DFT results

DFT (r2SCAN) gives NaNd₃GeS₇ (P6₃, hexagonal) (temp. 600 K) a frequency below which heat is carried (50%) of 38 cm-1 and a frequency below which heat is carried (90%) of 92 cm-1. DFT (r2SCAN) gives yttrium oxytelluride (Fddd, orthorhombic) (temp. 300 K) a frequency below which heat is carried (50%) of 62 cm-1 and a frequency below which heat is carried (90%) of 178 cm-1. r2SCAN+U predicts that Na4CoTeO6 (P2/c) (at 300 K) has a frequency below which heat is carried (50%) of 59 cm-1 and a frequency below which heat is carried (90%) of 180 cm-1. r2SCAN+U gives CoPtIrO₆ (P-31c, trigonal) (temp. 600 K) a frequency below which heat is carried (50%) of 82 cm-1 and a frequency below which heat is carried (90%) of 188 cm-1.